Calculated properties

H1 I1 O1 Th1 (R-3m)
functional: r2SCAN+D3(BJ)
remark: without LO-TO splitting
highest Γ-point phonon frequency: 1230 1/cm

C2 Ge2 Pb3 Sn1 (Pmm2)
functional: GGA-PBEsol
E_form: 0.92 eV/atom